DFT results

SiO2 in the amorphous state, one Ne atom, lowest-energy solute site in one amorphous cell, centred 2.95 Å from the nearest atom of the solute-free host, minimum solute–host separation r(Ne–O) = 2.97 Å by rev-vdW-DF2 on r2SCAN+rVV10 geometries (remark: not checked against measurements; a learned potential made the glass) → solution energy (relative to the free gas, negative if bound) -0.10 eV
Ta3N5 in the amorphous state, one H2O molecule, lowest-energy solute site in one amorphous cell, centred 2.25 Å from the nearest atom of the solute-free host, minimum solute–host separation r(H–N) = 1.71 Å by PBE0-D3(BJ) on r2SCAN+rVV10 geometries (remark: not checked against measurements; a learned potential made the glass; for the intact gas, which may also react with the glass) → solution energy (relative to the free gas, negative if bound) -0.50 eV
Mo (Im-3m), B–vacancy complex, boron uptake from B2H6 with H2 evolution, at a site bordered by 13 Mo, counting the cost of creating the vacancy by r2SCAN+rVV10 on rescaled r2SCAN geometries (remark: not checked against measurements) → dissolution energy neglecting zero-point vibrations 2.18 eV, solution energy including r2SCAN zero-point energy 1.77 eV
one Pb interstitial in porous carbon-doped oxide (SiCOH) with a methyl-to-Si ratio of 2/3, defect charge +2, E_F at mid-gap, mean over cells (lowest-energy site in each) by DD-PBE0 on r2SCAN geometries (remark: not checked against measurements; the glass is a bond-switching model) → solution energy referenced to the isolated Pb atom -0.48 eV